Ni₂CoFe₃(PO₄)₆ [R3] | r2SCAN+U | electric field gradient V_zz at Co -21.1 ×10²¹ V/m² | electric field gradient asymmetry η at the cobalt nucleus 0.00 | magnitude of C_Q(Co) 214 MHz | max. NQR freq. (Co) 45.8 MHz